First-principles data

At the r2SCAN+rVV10 level, monoclinic TcB3O8 [P2_1, #4] shows a formation energy from the elements of -2.1 eV/atom.
At the r2SCAN+rVV10 level, monoclinic RbGaSe2 [C2/c, #15] shows a smallest splitting between the lowest and next conduction bands near the conduction band minimum of 0.48 eV, an effective electron mass mn* in the direction of lowest mass of 0.47 m_e, a m*e along the heaviest axis of 4.70 m_e, a splitting between the spin-up and spin-down conduction band minima of 0.00 eV, an energy of the next band above the CBM at the same k-point, relative to the CBM of 0.93 eV and a minimum splitting between the top two valence bands near the VBM of 0.07 eV.
At the r2SCAN+U level, monoclinic BaBi2O4 [C2/m, #12] shows a crystallographic density Dx of 6.65 g/cm³ and an energy above the convex hull of competing phases of 41 meV atom⁻¹.
At the r²SCAN level, tetragonal KMoO3(OH) [P4_3, #78] shows a crystallographic density Dx of 3.15 g/cm³ and a cohesion energy of 4.82 eV/atom. Experimentally, KMoO3(OH) (triclinic, P-1) has a density of 3.24 g/cm³ (single crystal, directly measured density).